DFT results

Task: estimate the PET-MAD-S 1.6 (machine-learned potential) result for CNNb2Ta2 (P3m1, No. 156) (+2% (0001) biaxial strain) (remark: without LO-TO splitting).
Answer: highest phonon wavenumber at q = 0 (without LO–TO splitting) 599 cm⁻¹

Task: estimate the r²SCAN result for IMgO6Tl (P312, No. 149) (P = 12 GPa) (remark: without LO-TO splitting).
Answer: highest phonon wavenumber at q = 0 (without LO–TO splitting) 768 cm⁻¹

Task: estimate the rVV10 result for AsBiSTe2 (P2/m, No. 10) (remark: without LO-TO splitting).
Answer: highest phonon wavenumber at q = 0 (without LO–TO splitting) 221 cm⁻¹

Task: estimate the PET-OMAD-S (machine-learned potential) result for BaRh2Sn intermetallic (R-3m, No. 166) (ε_[0001] = +1.5%, uniaxial) (remark: without LO-TO splitting).
Answer: highest phonon wavenumber at q = 0 (without LO–TO splitting) 219 cm⁻¹

Q: What does PET-OMat-S (machine-learned potential) give for hafnium tantalum oxide (HfTa2O4) (I4_1/amd, No. 141) (remark: doubtful: this method may have relaxed the cell to another structure than the given one; without LO-TO splitting)?
A: The highest phonon wavenumber at q = 0 (without LO–TO splitting) is 613 cm⁻¹.

Task: estimate the LDA result for Ag2CaGeS4 (I222, No. 23) (remark: without LO-TO splitting).
Answer: highest phonon wavenumber at q = 0 (without LO–TO splitting) 392 cm⁻¹

Task: estimate the MACE-MPA-0 (machine-learned potential) result for cobalt germanide (Co3Ge2) (R-3m, No. 166) (remark: without LO-TO splitting).
Answer: highest phonon wavenumber at q = 0 (without LO–TO splitting) 310 cm⁻¹

Q: What does PET-OMat-S+D3(BJ) (machine-learned potential) give for titanium bromide (TiBr2) (R3m, No. 160) (using the TiCl2 cell parameters) (remark: without LO-TO splitting)?
A: The highest phonon wavenumber at q = 0 (without LO–TO splitting) is 358 cm⁻¹.

Q: What does r²SCAN give for gold chromium oxide (Au2CrO2) (P-3m1, No. 164) (-0.5% (0001) biaxial strain) (remark: without LO-TO splitting)?
A: The highest phonon wavenumber at q = 0 (without LO–TO splitting) is 579 cm⁻¹.

Task: estimate the MACE-MPA-0 (machine-learned potential) result for Zr2PdAl3 intermetallic (R-3m, No. 166) (remark: without LO-TO splitting).
Answer: highest phonon wavenumber at q = 0 (without LO–TO splitting) 356 cm⁻¹

Q: What does r²SCAN give for calcium germanide (Ca2Ge) (Fm-3m, No. 225) (remark: without LO-TO splitting)?
A: The highest phonon wavenumber at q = 0 (without LO–TO splitting) is 193 cm⁻¹.

Task: estimate the LDA result for ScZrRuPt intermetallic (F-43m, No. 216) (remark: without LO-TO splitting).
Answer: highest phonon wavenumber at q = 0 (without LO–TO splitting) 250 cm⁻¹

Q: What does SevenNet-0+D3(BJ) (machine-learned potential) give for GeHf2S4Se2 (Cm, No. 8) (ε_[010] = -1%, uniaxial) (remark: without LO-TO splitting)?
A: The highest phonon wavenumber at q = 0 (without LO–TO splitting) is 312 cm⁻¹.

Task: estimate the HSE12 result for tantalum niobium cobalt germanide (Ta3NbCo4Ge4) (P-43m, No. 215) (ε_[110] = +1%, uniaxial) (remark: without LO-TO splitting).
Answer: highest phonon wavenumber at q = 0 (without LO–TO splitting) 327 cm⁻¹

Q: What does HSE12+SOC give for CaRuZn2 intermetallic (P4/mmm, No. 123) (remark: without LO-TO splitting)?
A: The highest phonon wavenumber at q = 0 (without LO–TO splitting) is 245 cm⁻¹.

Q: What does PET-OMAD-S (machine-learned potential) give for Cd2SeTe2Zn (C222, No. 21) (remark: without LO-TO splitting)?
A: The highest phonon wavenumber at q = 0 (without LO–TO splitting) is 197 cm⁻¹.

Q: What does PET-OMat-S (machine-learned potential) give for zirconium tantalum carbide (ZrTa2C) (Cmmm, No. 65) ((001) biaxial strain, ε∥ = +2%, ε⊥ = 0) (remark: without LO-TO splitting)?
A: The highest phonon wavenumber at q = 0 (without LO–TO splitting) is 670 cm⁻¹.

Task: estimate the GGA-PBEsol result for ZrPtSn intermetallic (P-62m, No. 189) (remark: without LO-TO splitting).
Answer: highest phonon wavenumber at q = 0 (without LO–TO splitting) 205 cm⁻¹

Q: What does GGA-PBEsol give for HfCuAl (P4/nmm) (remark: without LO-TO splitting)?
A: The highest phonon wavenumber at q = 0 (without LO–TO splitting) is 349 cm⁻¹.

Task: estimate the MACE-MPA-0 (machine-learned potential) result for PdPtIn2 (Fm-3m) (remark: without LO-TO splitting).
Answer: highest phonon wavenumber at q = 0 (without LO–TO splitting) 137 cm⁻¹

Task: estimate the r²SCAN result for Ta2Nb2Pt intermetallic (Cm, No. 8) (remark: without LO-TO splitting).
Answer: highest phonon wavenumber at q = 0 (without LO–TO splitting) 237 cm⁻¹

Q: What does GGA-PBEsol give for AuAgF6 (R-3) (remark: without LO-TO splitting)?
A: The highest phonon wavenumber at q = 0 (without LO–TO splitting) is 565 cm⁻¹.

Q: What does r²SCAN give for cesium silver osmium oxide (CsAgOsO4) (I-4, No. 82) (using the CsNaOsO4 cell parameters) (remark: without LO-TO splitting)?
A: The highest phonon wavenumber at q = 0 (without LO–TO splitting) is 869 cm⁻¹.

Task: estimate the MACE-MPA-0 (machine-learned potential) result for Mg2LaCu (F-43m) (remark: without LO-TO splitting).
Answer: highest phonon wavenumber at q = 0 (without LO–TO splitting) 243 cm⁻¹